Computed values

- Ge2Bi3SbTe8 [Pm]: r²SCAN+rVV10 formation energy from the elements -0.17 eV/atom
- Ba3W2O9 [R-3c]: optB86b-vdW (remark: doubtful: it includes the strain energy of another functional's geometry) formation energy from the elements -2.89 eV/atom
- Ti3W2Zn [P4/mmm]: r²SCAN+SOC (remark: doubtful: it includes the strain energy of another functional's geometry) formation energy from the elements -0.04 eV/atom
- Rb4GaI5 [I4]: DFT (PBEsol) formation energy from the elements -1.40 eV/atom
- Ti4Au4AlIn3 [Imm2]: DFT (PBEsol) formation energy from the elements -0.36 eV/atom
- Ba2Nb2O7 [C2/m]: r2SCAN meta-GGA formation energy from the elements -3.08 eV/atom
- AuCu2Sn4 [R-3m]: optB88-vdW (remark: doubtful: it includes the strain energy of another functional's geometry) formation energy from the elements 0.04 eV/atom
- Ti3Au5 [P4/mmm]: AM05 (remark: doubtful: it includes the strain energy of another functional's geometry) formation energy from the elements -0.42 eV/atom